DFT results

Compound; Space group; Method; Efficiency of an ideal solar cell 0.5 μm thick by direct absorption [%]
Al9Fe2Si4O24; C2/m, monoclinic; r2SCAN+U shifted to the HSE06 gap; 2.1
Co2KF6; C2/m, monoclinic; r2SCAN+U shifted to the HSE06 gap; 4.7